Calculated properties

amorphous InGaZnO4, O atom (bonded to 1 In, 1 Ga and 1 Zn; 1.73 Å from the defect) at interstitial H (charge +1; as a hydroxyl; nearest metals Ga at 2.3 Å, In at 2.6 Å, Ga at 2.6 Å, Zn at 2.7 Å and Ga at 2.9 Å) by r²SCAN (remark: such values missed their lab check; a learned potential made the glass; the sign means little, as η is near 1) => oxygen-17 quadrupolar coupling C_Q 3.98 MHz, quadrupolar asymmetry parameter ηQ 0.99